First-principles data

r2SCAN meta-GGA gives V5MnFe4 [P4/mmm] (remark: doubtful) a DOS near E_F (about ±0.2 eV) of 0.690 states/eV per atom, a degree of spin polarisation around E_F of 29.40 % and a largest on-site spin moment of 2.903 μ_B.
DFT (PBEsol) gives Hf2V3Co [R-3m] (10 GPa) an average volume per atom of 14.3 A^3/atom.
WC gives PtCu3 [Pm-3m] a DOS near E_F (about ±0.2 eV) of 0.497 states/eV per atom and a Fermi velocity averaged over the Fermi surface of 5.483 10⁵ m/s.
HSE12s predicts that CaMg5ZnCu [C2/c] has a calculated energy band gap of 0.00 eV.
mBEEF gives Ca2RuRhO6 [C2/m] an average volume per atom of 11.3 A^3/atom.
r2SCAN meta-GGA predicts that In4BSb5 [R-3m] has a formation energy per atom of 0.25 eV/atom.
rev-vdW-DF2 predicts that carbon diselenide (CSe2) [P42/mnm] (remark: doubtful) has a m_e* of 1.02 m_e.
DFT-LDA predicts that Mg2InN [R-3m] has a lowest optical phonon frequency at Γ (imaginary shown as negative) of 49.12 1/cm.
DFT (PBEsol) gives FeCoPd4Ni5 [Cm] a shortest Co nearest-neighbour distance of 2.445 Å and a first-shell Co bond distance (max.) of 2.610 Å.
r2SCAN meta-GGA predicts that PbSi4 [Imm2] (lattice fixed to that of SnSi4) has a bulk modulus B_0 of 84 GPa.
SevenNet-l3i5 (machine-learned potential) predicts that dimolybdenum boride (Mo2B) [P-31m] has a Voigt–Reuss–Hill shear modulus of 81.04 GPa, a modulus of elasticity (Hill average) of 222.6 GPa, a C11 of 383.7 GPa, a C12 of 227.7 GPa, a C13 of 254.7 GPa and a C33 of 399.1 GPa.
optPBE-vdW gives Fe5Pt3 [I-4m2] a DOS near E_F (about ±0.2 eV) of 0.950 states/eV per atom, a degree of spin polarisation around E_F of -51.32 % and a largest on-site spin moment of 2.927 μ_B.
LAK predicts that Sr4Al2Ge2AsP [Pm] has a strong-absorption onset (α = 10 μm⁻¹) of 1.105 eV, an optical reflectance for 589 nm light of 33.70 %, an index of refraction at 589 nm of 3.408, an index of refraction at 193 nm of 1.326 and a 193 nm extinction coefficient of 1.751.
TM predicts that PdAuAg2 [P-3m1] has a DOS near E_F (about ±0.2 eV) of 0.313 states/eV per atom and a Fermi velocity averaged over the Fermi surface of 7.377 10⁵ m/s.
LAK predicts that Cs2LiVI6 [P-3m1] has a magnetization M of 0.20 μ_B/atom.
PET-OMAD-S (machine-learned potential) gives Sc3AlN4 [P2/m] (+1.5% biaxial strain in the (100) plane) a strain energy of 6.443 meV atom⁻¹ and a mean biaxial stress (tension positive) of 6.422 GPa.
HSE06 hybrid DFT predicts that Ru6PtPd [Fm-3m] (lattice fixed to that of Fe6PtPd) has a calculated energy band gap of 0.00 eV.
PET-OMAD-S (machine-learned potential) gives Mo4Ru6CoNi [Cm] (+0.75% uniaxial strain along [001]) a strain energy of 0.547 meV atom⁻¹ and a tension-positive uniaxial stress of 1.759 GPa.
r2SCAN meta-GGA predicts that nickel disilicide (NiSi2) [Fm-3m] (biaxial ε_∥ = +0.75%, (001) plane) (remark: without LO-TO splitting) has a highest phonon wavenumber at q = 0 (without LO–TO splitting) of 345 1/cm.
PBE0 predicts that TiZr2S5Se [Cm] (-1.5% biaxial strain in the (001) plane) has a calculated energy band gap of 1.73 eV.
DFT (PBEsol) predicts that NaSr3Ta2O9 [P-3m1] has a lowest optical phonon frequency at Γ (imaginary shown as negative) of -139.5 1/cm.
DFT (PBEsol) gives NbAu3Ni [C2/c] a formation energy per atom of -0.09 eV/atom.
DFT-LDA predicts that lanthanum yttriate (LaYO3) [P-6m2] has a m_e* of 0.52 m_e.
GW (G0W0@HSE06) gives Na2La2SbCl5 [I4/mmm] a calculated E_g (direct) of 0.856 eV.